[ωB97M-V/SMD//B3LYP-D4] transition state 1 of the Si(OH)₃-SnH₃ + OH⁻ reaction in water (Si–Sn scission, cluster model of SiGeSn), 3 further explicit waters, etchant at 1 mol/L, associative path; at this point: Si-O forms and H transfer: Wiberg index of the scissile Si–Sn bond to the leaving group = 0.87, net atomic charge of the silicon centre from intrinsic atomic orbitals = 1.48 e, leaving Sn atom charge (IAO) = 0.40 e, Wiberg bond index (WBI) for the incipient Si–O bond = 0.18
[ωB97M-V/SMD//B3LYP-D4] TS1 for Si–Sn cleavage by HF in the SiGeSn cluster model Si(OH)₃-SnH₃ in aqueous solution, 3 further explicit waters, etchant at 1 mol/L, associative path; at this point: Si-F forms and H transfer: Wiberg index of the scissile Si–Sn bond to the leaving group = 0.87, net atomic charge of the silicon centre from intrinsic atomic orbitals = 1.51 e, leaving Sn atom charge (IAO) = 0.39 e, Wiberg bond index (WBI) for the incipient Si–F bond = 0.21
[ωB97M-V/SMD//B3LYP-D4] the second transition state in the aqueous cleavage of the Si-Sn bond of SiF3-SnH3 (a cluster model of SiGeSn) by OH⁻, 3 further explicit waters, etchant at 1 mol/L, associative path; at this point: Si-Sn breaks: Wiberg index of the scissile Si–Sn bond to the leaving group = 0.33, net atomic charge of the silicon centre from intrinsic atomic orbitals = 1.98 e, leaving Sn atom charge (IAO) = -0.09 e
[ωB97M-V/SMD//B3LYP-D4] the second transition state in the aqueous oxidation of the Si-Sn bond of SiH3-SnH3 (a cluster model of SiGeSn) by H2O2, 3 further explicit waters, etchant at 1 mol/L, multistep oxidation; at this point: Sn-O forms, O-O breaks and 2 H transfers: Wiberg index of the scissile Si–Sn bond to the leaving group = 0.03, net atomic charge of the silicon centre from intrinsic atomic orbitals = 1.02 e, leaving Sn atom charge (IAO) = -0.16 e
[ωB97M-V/SMD//B3LYP-D4] the first transition state in the aqueous cleavage of the Si-Sn bond of Si(OH)3-SnH3 (a cluster model of SiGeSn) by water, 3 further explicit waters, in pure water, associative path; at this point: Si-O forms: Wiberg index of the scissile Si–Sn bond to the leaving group = 0.88, net atomic charge of the silicon centre from intrinsic atomic orbitals = 1.47 e, leaving Sn atom charge (IAO) = 0.41 e, Wiberg bond index (WBI) for the incipient Si–O bond = 0.23
[ωB97M-V/SMD//B3LYP-D4] first intermediate on the reaction path for Si–Sn cleavage by HF₂⁻(aq) in SiGeSn modeled as the Si(OH)₃-SnH₃ cluster, 3 further explicit waters, etchant at 1 mol/L, associative path; at this point: adduct: Wiberg index of the scissile Si–Sn bond to the leaving group = 0.57, net atomic charge of the silicon centre from intrinsic atomic orbitals = 1.73 e, leaving Sn atom charge (IAO) = 0.06 e, Wiberg bond index of the newly formed Si–F bond = 0.50
[ωB97M-V/SMD//B3LYP-D4] the second intermediate in the aqueous cleavage of the Si-Sn bond of SiH2(OH)-SnH3 (a cluster model of SiGeSn) by HF, 3 further explicit waters, etchant at 1 mol/L, associative path; at this point: adduct: Wiberg index of the scissile Si–Sn bond to the leaving group = 0.95, net atomic charge of the silicon centre from intrinsic atomic orbitals = 0.84 e, leaving Sn atom charge (IAO) = 0.46 e, Wiberg bond index of the newly formed Si–F bond = 0.49
[ωB97M-V/SMD//B3LYP-D4] first transition state in the aqueous oxidation of the Si-Sn bond of SiH2(OH)-SnH3 (a cluster model of SiGeSn) by HO2⁻, 3 further explicit waters, etchant at 1 mol/L, multistep oxidation; at this point: Si-O forms: Wiberg index of the scissile Si–Sn bond to the leaving group = 0.93, net atomic charge of the silicon centre from intrinsic atomic orbitals = 0.82 e, leaving Sn atom charge (IAO) = 0.45 e, Wiberg bond index (WBI) for the incipient Si–O bond = 0.15